First-principles data

lutetium uranium oxide (Lu2UO6) (P321, No. 150) (temperature: 900, carriers: electrons, doping: 19) was studied in r²SCAN, where its electron mobility μe at 900 K along the second-highest-mobility axis (AMSET) equals 0.0 cm² V⁻¹ s⁻¹, its fraction of electron scattering due to polar phonons in the pure crystal at 900 K equals 14 %, its intrinsic electron–polar-phonon scattering rate at 900 K equals 8.9 per ps, its electron mobility at n = 10¹⁹ cm⁻³ and 900 K (AMSET) equals 0.0 cm² V⁻¹ s⁻¹, its electrical conductivity σ calculated with AMSET for 10¹⁹ cm⁻³ electron doping at 900 K equals 0.00 S/cm and its n-type PF_max at 900 K (AMSET, best axis) equals 1.0 μW/(cm K²).

intermetallic Sr2Sn (Pnma, No. 62) (temperature: 900, carriers: electrons, doping: 19) was studied in r²SCAN, where its electron mobility μe at 900 K along the second-highest-mobility axis (AMSET) equals 15 cm² V⁻¹ s⁻¹, its fraction of electron scattering due to polar phonons in the pure crystal at 900 K equals 95 %, its intrinsic electron–polar-phonon scattering rate at 900 K equals 153.9 per ps, its electron mobility at n = 10¹⁹ cm⁻³ and 900 K (AMSET) equals 24 cm² V⁻¹ s⁻¹, its electrical conductivity σ calculated with AMSET for 10¹⁹ cm⁻³ electron doping at 900 K equals 44 S/cm and its n-type PF_max at 900 K (AMSET, best axis) equals 17.1 μW/(cm K²).